First-principles data

Q: What does PBEsol on rescaled r2SCAN geometries give for the Mn-O pair (Mn on Mo's site and interstitial O) in Mo [Im-3m] (108-site supercell) (remark: not checked against measurements; the functionals find different magnetic states; only an order of magnitude, with no vibrational entropy)?
A: The base-10 logarithm of the mass-action constant for pair formation at 100 °C (dilute solution, concentrations per host atom) is 13.1 and the base-10 logarithm of the mass-action constant for pair formation at 400 °C (dilute solution, concentrations per host atom) is 7.4.

Q: What does PBEsol on rescaled r2SCAN geometries give for the Cl-F pair (Cl off-centre on a vacant Ru site and F off-centre on a vacant Ru site) in Ru [P63/mmc] (96-site supercell) (remark: not checked against measurements; may include binding to the vacancies beside the guests; the two sharing one site, which wasn't tried, may be lower; only an order of magnitude, with no vibrational entropy)?
A: The base-10 logarithm of the mass-action constant for pair formation at 100 °C (dilute solution, concentrations per host atom) is 19.0 and the base-10 logarithm of the mass-action constant for pair formation at 400 °C (dilute solution, concentrations per host atom) is 10.7.